First-principles data

Within HSE06 + one-dimensional multiphonon theory, a Mn_{Si} center in zinc-blende Si0.5Ge0.5 (alloy with ordered site occupancy, spin-only moment 4 μ_B at charge state -1, 5 μ_B at charge state -2) (remark: the carrier changes its orbital on the way; other routes probably dominate; such values missed their lab check badly, and real capture can be far faster) is found to have a direct multiphonon capture cross-section at 300 K (electron capture at charge -1) of 2.7e-21 cm², a direct multiphonon capture cross-section at 150 K (electron capture at charge -1) of 1e-23 cm², a direct multiphonon capture cross-section at 450 K (electron capture at charge -1) of 4e-20 cm², a direct multiphonon capture coefficient at 300 K (electron capture at charge -1) of 5.4e-14 cm³/s and an activation energy of the capture cross-section near 300 K (electron capture at charge -1) of 0.19 eV. An Ir_{i} center in 4H-SiC (total magnetization (μB): 1 for q = 0, 0 for q = -1) was studied in HSE06 + one-dimensional multiphonon theory (remark: such values missed their lab check badly, and real capture can be far faster), where its direct multiphonon capture cross-section at 300 K (electron capture at charge 0) equals 2.4e-17 cm², its direct multiphonon capture cross-section at 150 K (electron capture at charge 0) equals 1.7e-17 cm², its direct multiphonon capture cross-section at 450 K (electron capture at charge 0) equals 3.7e-17 cm², its direct multiphonon capture coefficient at 300 K (electron capture at charge 0) equals 4.7e-10 cm³/s and its activation energy of the capture cross-section near 300 K (electron capture at charge 0) equals 0.02 eV. Within HSE06 + one-dimensional multiphonon theory, a V_{N} center in beta-Si3N4 (N site surrounded by 3 Si atoms averaging 1.74 Å away, m_tot(q = -1) = 0 μB, m_tot(q = -2) = 1 μB, q = -2 not in its ground-state configuration) (remark: such values missed their lab check badly, and real capture can be far faster) is found to have a direct multiphonon capture cross-section at 300 K (electron capture at charge -1) of 6.8e-19 cm², a direct multiphonon capture cross-section at 150 K (electron capture at charge -1) of 1.1e-19 cm², a direct multiphonon capture cross-section at 450 K (electron capture at charge -1) of 1.5e-18 cm², a direct multiphonon capture coefficient at 300 K (electron capture at charge -1) of 9.4e-12 cm³/s and an activation energy of the capture cross-section near 300 K (electron capture at charge -1) of 0.06 eV. A Mo_{i} center in Si (total magnetization (μB): 1 for q = +1, 0 for q = 0) was studied in HISS + one-dimensional multiphonon theory with HSE06 coupling (remark: from an extrapolated curve; other routes probably dominate; such values missed their lab check badly, and real capture can be far faster), where its direct multiphonon capture cross-section at 300 K (hole capture at charge 0) equals 1e-19 cm². A H_{i}-H_{i} pair in baddeleyite-type HfO2 (total magnetization (μB): 0 for q = +2, 1 for q = +1) was studied in HISS + one-dimensional multiphonon theory with HSE06 coupling (remark: one charge is never the lowest (negative U); the pair isn't bound at some charges; from an extrapolated curve; near or past the s-wave limit, so it only shows fast capture; such values missed their lab check badly, and real capture can be far faster), where its direct multiphonon capture cross-section at 300 K (electron capture at charge +2) equals 1.3e-12 cm². Within HISS + one-dimensional multiphonon theory with HSE06 coupling, a B_{Si}-H_{i} pair in low quartz (SiO2) (total magnetization (μB): 1 for q = -1, 0 for q = -2) (remark: one charge is never the lowest (negative U); it has rearranged away from the named sites; the pair isn't bound at some charges; one vibration describes it poorly; the repulsion is overstated; depends on where the coupling is taken; such values missed their lab check badly, and real capture can be far faster) is found to have a direct multiphonon capture cross-section at 300 K (electron capture at charge -1) of 6.2e-18 cm². A V_{Ga} center in β-Ga2O3 [C2/m] (Ga site surrounded by 4 O atoms averaging 1.84 Å away, m_tot(q = -1) = 2 μB, m_tot(q = -2) = 1 μB, q = -2 not in its ground-state configuration) was studied in r2SCAN + one-dimensional multiphonon theory with HSE06 coupling (remark: one charge is never the lowest (negative U); the carrier changes its orbital on the way; such values missed their lab check badly, and real capture can be far faster), where its direct multiphonon capture cross-section at 300 K (electron capture at charge -1) equals 1e-20 cm². A V_{Ga}-H_{i} pair in ZnGaInO4 [P2/m] (ordered cation arrangement, net magnetization 1 μB (q = -1), 0 μB (q = -2)) was studied in HISS + one-dimensional multiphonon theory with HSE06 coupling (remark: one charge is never the lowest (negative U); from an extrapolated curve; near or past the s-wave limit, so it only shows fast capture; depends on where the coupling is taken; such values missed their lab check badly, and real capture can be far faster), where its direct multiphonon capture cross-section at 300 K (hole capture at charge -2) equals 1.3e-14 cm². An As_{N}-H_{i} pair in GaN (net spin moment: 1 μB for charge 0, 0 μB for charge -1, metastable defect configuration for charge 0) was studied in r2SCAN + one-dimensional multiphonon theory with HSE06 coupling (remark: one charge is never the lowest (negative U); other routes probably dominate; such values missed their lab check badly, and real capture can be far faster), where its direct multiphonon capture cross-section at 300 K (hole capture at charge -1) equals 1.4e-17 cm². A V_{Zr} center in monoclinic ZrO2 (total magnetization (μB): 1 for q = -3, 0 for q = -4) was studied in r2SCAN + one-dimensional multiphonon theory with HSE06 coupling (remark: one charge is never the lowest (negative U); the carrier changes its orbital on the way; the host also self-traps holes; from an extrapolated curve; near or past the s-wave limit, so it only shows fast capture; such values missed their lab check badly, and real capture can be far faster), where its direct multiphonon capture cross-section at 300 K (hole capture at charge -4) equals 1e-13 cm². A V_{O} center in ordered Hf0.5Zr0.5O2 [Pc] (O site, 2 Hf + 2 Zr neighbours at a mean 2.19 Å, net moment 0 μB at charge 0 and 1 μB at charge -1, metastable form at charge 0) was studied in DD-r2SCAN + one-dimensional multiphonon theory with HSE06 coupling (remark: from an extrapolated curve; near or past the s-wave limit, so it only shows fast capture; such values missed their lab check badly, and real capture can be far faster), where its direct multiphonon capture cross-section at 300 K (electron capture at charge 0) equals 3.8e-14 cm². A Fe_{C} center in diamond (C) (total magnetization (μB): 1 for q = +1, 0 for q = 0) was studied in HSE06 + one-dimensional multiphonon theory (remark: other routes probably dominate; depends on where the coupling is taken; such values missed their lab check badly, and real capture can be far faster), where its direct multiphonon capture cross-section at 300 K (hole capture at charge 0) equals 2.1e-21 cm², its direct multiphonon capture cross-section at 150 K (hole capture at charge 0) equals 2.9e-21 cm², its direct multiphonon capture cross-section at 450 K (hole capture at charge 0) equals 1.8e-21 cm², its direct multiphonon capture coefficient at 300 K (hole capture at charge 0) equals 3.1e-14 cm³/s and its activation energy of the capture cross-section near 300 K (hole capture at charge 0) equals -0.01 eV. Within HSE06 + one-dimensional multiphonon theory, Si on Ga's site next to a vacancy of As in zinc-blende GaAs [F-43m] (net spin 1 μB at charge +1 and 0 μB at charge 0) (remark: one charge is never the lowest (negative U); from an extrapolated curve; other routes probably dominate; such values missed their lab check badly, and real capture can be far faster) is found to have a direct multiphonon capture cross-section at 300 K (electron capture at charge +1) of 1.1e-21 cm², a direct multiphonon capture cross-section at 450 K (electron capture at charge +1) of 3.1e-20 cm², a direct multiphonon capture coefficient at 300 K (electron capture at charge +1) of 5.1e-14 cm³/s and an activation energy of the capture cross-section near 300 K (electron capture at charge +1) of 0.24 eV. Within HISS + one-dimensional multiphonon theory with HSE06 coupling, Al on Si's site in HfSiO4 [I41/amd] (net spin 1 μB at charge 0 and 0 μB at charge -1) (remark: the same atoms are lower as another defect; the carrier changes its orbital on the way; from an extrapolated curve; near or past the s-wave limit, so it only shows fast capture; such values missed their lab check badly, and real capture can be far faster) is found to have a direct multiphonon capture cross-section at 300 K (hole capture at charge -1) of 2.7e-12 cm². Within DD-r2SCAN + one-dimensional multiphonon theory with HSE06 coupling, Li on Zn's site in wurtzite ZnO [P63mc] (net spin 1 μB at charge 0 and 0 μB at charge -1) (remark: this level is far from its measurements; from an extrapolated curve; near or past the s-wave limit, so it only shows fast capture; such values missed their lab check badly, and real capture can be far faster) is found to have a direct multiphonon capture cross-section at 300 K (hole capture at charge -1) of 1.5e-12 cm². Within r2SCAN + one-dimensional multiphonon theory with HSE06 coupling, a V_{O} center in α-Al2O3 [R-3c] (total magnetization (μB): 1 for q = -1, 0 for q = -2) (remark: one charge is never the lowest (negative U); one charge would lose its carrier to a band; such values missed their lab check badly, and real capture can be far faster) is found to have a direct multiphonon capture cross-section at 300 K (electron capture at charge -1) of 3.3e-24 cm².